Simulation summary

crystal & space group & case & method & result & expt. \\
\hline
H & Pa-3 & at 2 GPa & PET-OMAD-S+D3(BJ) (machine-learned potential) & lowest q = 0 optical phonon frequency ν$_{opt}$ (minus sign if imaginary) -349.6 cm-1 & - \\
KN$_{3}$ & P4/mmm & - & PBEsol & lowest q = 0 optical phonon frequency ν$_{opt}$ (minus sign if imaginary) 86.60 cm-1; average ε$_{∞}$ 2.488; polarization-averaged long-wavelength refractive index 1.577; extraordinary minus ordinary refractive index 0.423 & KN3 (I4/mcm): electronic permittivity 2.3, size of the birefringence 0.14 (at 589 nm, approximate value) \\
Cu$_{6}$Mg$_{2}$B & Fm$\bar{3}$m & - & LDA & lowest q = 0 optical phonon frequency ν$_{opt}$ (minus sign if imaginary) 93.79 cm-1 & - \\
HfTiSe2Te2 & P3m1 & - & rev-vdW-DF2 & lowest q = 0 optical phonon frequency ν$_{opt}$ (minus sign if imaginary) 27.81 cm-1 & - \\
RaLi$_{4}$Sb$_{2}$ & R$\bar{3}$m & +0.5% (0001) biaxial strain & r2SCAN & lowest q = 0 optical phonon frequency ν$_{opt}$ (minus sign if imaginary) 60.05 cm-1 & - \\
ordered Cd$_{0.25}$Zn$_{0.75}$S$_{0.5}$Se$_{0.5}$ & Pm & - & HSE06 & lowest q = 0 optical phonon frequency ν$_{opt}$ (minus sign if imaginary) 50.92 cm-1 & - \\
LaCuAl3 & I4mm & - & HSE06 & lowest q = 0 optical phonon frequency ν$_{opt}$ (minus sign if imaginary) 109.8 cm-1 & - \\
FrKI2 & R-3m & +1.5% biaxial strain in the (0001) plane & r2SCAN & lowest q = 0 optical phonon frequency ν$_{opt}$ (minus sign if imaginary) 45.33 cm-1; average ε$_{∞}$ 2.718; polarization-averaged long-wavelength refractive index 1.649; extraordinary minus ordinary refractive index 0.010 & - \\
NiCr$_{2}$ & Fmmm & fixed Nb$_{2}$Ni cell & r2SCAN & lowest q = 0 optical phonon frequency ν$_{opt}$ (minus sign if imaginary) -133.4 cm-1 & - \\
Pt$_{3}$W & P6$_{3}$/mmc & - & PET-OMat-S (machine-learned potential) & lowest q = 0 optical phonon frequency ν$_{opt}$ (minus sign if imaginary) 46.23 cm-1 & - \\
In$_{2}$Ga$_{3}$AsBi$_{4}$ & R3m & - & PBEsol & lowest q = 0 optical phonon frequency ν$_{opt}$ (minus sign if imaginary) 19.52 cm-1 & - \\
AuSc$_{3}$Y$_{3}$Si$_{2}$ & P$\bar{6}$2m & - & PET-MAD-S 1.6 (machine-learned potential) & lowest q = 0 optical phonon frequency ν$_{opt}$ (minus sign if imaginary) 75.54 cm-1 & - \\
Gd$_{2}$Si$_{2}$O$_{7}$ & C2/m & +1.5% (100) biaxial strain & PBEsol & lowest q = 0 optical phonon frequency ν$_{opt}$ (minus sign if imaginary) 77.92 cm-1 & - \\
ordered In$_{0.75}$Ga$_{0.25}$P$_{0.5}$As$_{0.5}$ & Amm2 & - & HSE06 & lowest q = 0 optical phonon frequency ν$_{opt}$ (minus sign if imaginary) 49.07 cm-1 & - \\
YInS2 & R-3m & - & HSE06 & lowest q = 0 optical phonon frequency ν$_{opt}$ (minus sign if imaginary) 42.33 cm-1 & - \\
HfPbK$_{2}$Te$_{4}$ & P2/m & - & BEEF-vdW & lowest q = 0 optical phonon frequency ν$_{opt}$ (minus sign if imaginary) 28.04 cm-1 & - \\
Ta3Mn3Ir3Al2Tl & Imm2 & -1.5% biaxial strain in the (001) plane & PET-OMat-S (machine-learned potential) & lowest q = 0 optical phonon frequency ν$_{opt}$ (minus sign if imaginary) 95.27 cm-1 & - \\
ordered Ta$_{1.5}$Nb$_{1.5}$Ir & Pmm2 & - & PBEsol & lowest q = 0 optical phonon frequency ν$_{opt}$ (minus sign if imaginary) 94.40 cm-1; electron-phonon interaction constant lambda 0.460; electron mean free path (EMFP) at 300 K 5.080 nm & - \\
WLuMgCaO$_{6}$ & Cm & fixed CaMgScWO$_{6}$ cell & r2SCAN & lowest q = 0 optical phonon frequency ν$_{opt}$ (minus sign if imaginary) 120.4 cm-1 & - \\
CoYSi & P4/nmm & - & PBEsol & lowest q = 0 optical phonon frequency ν$_{opt}$ (minus sign if imaginary) 137.4 cm-1 & - \\
GaCuMg$_{2}$Se$_{4}$ & I$\bar{4}$2m & ε_[110] = +2.4%, uniaxial & PBEsol & lowest q = 0 optical phonon frequency ν$_{opt}$ (minus sign if imaginary) 61.56 cm-1 & - \\
TaTe$_{2}$H & R3m & - & LDA & lowest q = 0 optical phonon frequency ν$_{opt}$ (minus sign if imaginary) 112.8 cm-1; average ε$_{∞}$ 14.05; polarization-averaged long-wavelength refractive index 3.749 & - \\
AgNiSc$_{2}$ & Fm$\bar{3}$m & - & PBEsol & lowest q = 0 optical phonon frequency ν$_{opt}$ (minus sign if imaginary) 64.79 cm-1 & - \\
SiO2 & C2221 & - & PBEsol & lowest q = 0 optical phonon frequency ν$_{opt}$ (minus sign if imaginary) 41.01 cm-1; average ε$_{∞}$ 2.228; polarization-averaged long-wavelength refractive index 1.493 & SiO2 (amorphous): electronic permittivity 2.25; SiO2 (amorphous, fused silica glass): refractive index 1.458 (at 589 nm) \\